Task: estimate the transition-state theory on HSE06-D3(BJ)//r2SCAN+rVV10 result for the reaction Ru(tmm)(CO)3 → Ru(tmm)(CO)2* + CO (Ru(tmm)(CO)3 = tricarbonyl(trimethylenemethane)ruthenium) at a full inhibitor layer of (dimethylamino)trimethylsilane (bound by SiMe3(NMe2) + H* → SiC3H9* + C2H7N; 3.4 per nm²), less one molecule per cell, on OH- and H-passivated Si(100)-(2×1) with one of each on every dimer and the OH groups lined up on a single side of the row (1.18 nm² slab cell, gas phase at 10 Pa) (remark: not checked against measurements; from a constrained structure, not a true saddle; with estimated vibrations).
Answer: activation energy for reaction out of the adsorbed state from the Arrhenius equation at 250 °C 1.99 eV, log10 of the rate constant from the adsorbed state in s⁻¹ at 250 °C -5.9, log10 of the back-reaction rate constant in s⁻¹ at 250 °C 11.2 and log10 of the reactive uptake coefficient at 250 °C -17.0

Q: What does transition-state theory on rev-vdW-DF2//r2SCAN+rVV10 give for the reaction O-H* + HfCl4 → O-HfCl3* + HCl at a full inhibitor layer of 3-hexyne (bound by hexyne + H* → C6H11*; 2.8 per nm²) on native copper oxide modeled as Cu₂O(100) with 5.6 bridging OH nm⁻² (1.43 nm² slab cell, gas phase at 10 Pa) (remark: not checked against measurements; a higher saddle may lie on the way; an unconfirmed saddle; the rate leaves out the wait in a deeper state, so may be far too fast; with estimated vibrations)?
A: The activation energy for reaction out of the adsorbed state from the Arrhenius equation at 250 °C is 0.75 eV, the log10 of the rate constant from the adsorbed state in s⁻¹ at 250 °C is 5.9 and the log10 of the reactive uptake coefficient at 250 °C is -4.1.

Task: estimate the transition-state theory on rev-vdW-DF2//r2SCAN+rVV10 result for the reaction MoO2Cl2 → MoO2Cl* + Cl* at a full inhibitor layer of pyridine (bound by pyridine → C5H4N* + ½ H2; 4.2 per nm²) on bare (111) face of platinum (1.67 nm² slab cell, gas phase at 10 Pa) (remark: not checked against measurements; from a constrained structure, not a true saddle; the adsorbed precursor is ionized, so this holds only at about one per cell; the inhibitors move aside, over an unknown barrier; the top may be a constrained point on the way into the layer; with estimated vibrations).
Answer: activation energy for reaction out of the adsorbed state from the Arrhenius equation at 400 °C 0.93 eV, log10 of the rate constant from the adsorbed state in s⁻¹ at 400 °C 5.7 and log10 of the forward turnover frequency in s⁻¹ at 400 °C, neglecting the reverse reaction -1.5

Task: estimate the transition-state theory on r2SCAN+rVV10 result for the reaction Ru(EtCp)2 → C14H17Ru* + H* (by C-H scission; Ru(EtCp)2 = bis(ethylcyclopentadienyl)ruthenium) at a full inhibitor layer of butanethiol (bound by BuSH → C4H9S* + ½ H2; 6.5 per nm²), less one molecule per cell, on bare NiAl(110) (0.92 nm² cell, gas at 10 Pa) (remark: not checked against measurements; a higher saddle may lie on the way; a lower path may exist; the reference layer relaxed to a lower form; with estimated vibrations).
Answer: activation energy for reaction out of the adsorbed state from the Arrhenius equation at 250 °C 3.69 eV, log₁₀ of the Arrhenius prefactor for the surface reaction starting from the adsorbed state, in s⁻¹, at 250 °C 14.0, log10 of the rate constant from the adsorbed state in s⁻¹ at 250 °C -21.5, log10 of the back-reaction rate constant in s⁻¹ at 250 °C 3.9 and log10 of the reactive uptake coefficient at 250 °C -33.5

Task: estimate the transition-state theory on ωB97M-V//r2SCAN+rVV10 result for the reaction N-H* + Si(NCO)4 → N-Si(NCO)3* + HNCO on amorphous Si₃N₄ with surface densities of 4.3 NH₂ and 4.3 NH per nm² (1.16 nm² slab cell, gas phase at 10 Pa) (remark: r2SCAN+rVV10 missed its lab check on sticking probabilities; its edge-sharing tetrahedra may be unusually reactive; one patch of a glass that a learned potential made; the slab has a lower form).
Answer: activation energy for reaction out of the adsorbed state from the Arrhenius equation at 250 °C 0.42 eV, log10 of the rate constant from the adsorbed state in s⁻¹ at 250 °C 7.1, log10 of the back-reaction rate constant in s⁻¹ at 250 °C 2.8 and log10 of the reactive uptake coefficient at 250 °C -3.0

Q: What does transition-state theory on optB88-vdW//r2SCAN+rVV10 give for the reaction MoOCl4 → MoOCl3* + Cl* on W(110), with half a layer of O in threefold hollows (2×1) (1.13 nm² cell, gas at 10 Pa) (remark: r2SCAN+rVV10 missed its lab check on sticking probabilities; a structure isn't fully relaxed; includes a rearrangement of the surface; with estimated vibrations)?
A: The activation energy for reaction out of the adsorbed state from the Arrhenius equation at 250 °C is 0.06 eV and the log10 of the rate constant from the adsorbed state in s⁻¹ at 250 °C is 12.5.

Q: What does transition-state theory on optB88-vdW//r2SCAN+rVV10 give for the reaction TiI4 → TiI3* + I* at a full inhibitor layer of aniline (bound by aniline → C6H6N* + ½ H2; 5.4 per nm²) on bare Cu(111) (1.48 nm² cell, gas at 10 Pa) (remark: not checked against measurements; from a constrained structure, not a true saddle; its electronic state is in doubt; with estimated vibrations)?
A: The activation energy for reaction out of the adsorbed state from the Arrhenius equation at 400 °C is 4.23 eV, the log10 of the rate constant from the adsorbed state in s⁻¹ at 400 °C is -18.5 and the log10 of the reactive uptake coefficient at 400 °C is -32.3.

Task: estimate the transition-state theory on optB88-vdW//r2SCAN+rVV10 result for the reaction Ru(EtCp)2 → C14H17Ru* + H* (by C-H scission, on the surface's metal atoms; Ru(EtCp)2 = bis(ethylcyclopentadienyl)ruthenium) at a full inhibitor layer of aniline (bound by aniline → C6H6N* + ½ H2; 3.9 per nm²) on (110)-oriented Mo with a (2×1) superstructure of O in threefold hollows (one O per two surface Mo atoms) (1.82 nm² slab cell, gas phase at 10 Pa) (remark: not checked against measurements; with estimated vibrations).
Answer: activation energy for reaction out of the adsorbed state from the Arrhenius equation at 250 °C 3.19 eV, log10 of the rate constant from the adsorbed state in s⁻¹ at 250 °C -17.2, log10 of the back-reaction rate constant in s⁻¹ at 250 °C 9.2 and log10 of the reactive uptake coefficient at 250 °C -28.2